First-principles data

[PBEsol] B2 CoFe(110) surface, d_slab = 5.9 Å: work function Φ = 4.96 eV